rVV10 gives V2Te in P4/nmm, #129 (at the lattice parameters of Ta2Te) an average DOS within approximately ±0.2 eV of the Fermi level of 1.235 states/eV per atom.
HSEsol+SOC predicts that Ir3Cu in Cmmm, #65 has an average DOS within approximately ±0.2 eV of the Fermi level of 0.832 states/eV per atom and a ⟨vF⟩ of 4.020 10⁵ m/s.
PBEsol+SOC predicts that MnV3Ta2 in R-3m, #166 has an average DOS within approximately ±0.2 eV of the Fermi level of 0.495 states/eV per atom.
LAK predicts that SnCuSbTe in R3m, #160 has an average DOS within approximately ±0.2 eV of the Fermi level of 0.098 states/eV per atom.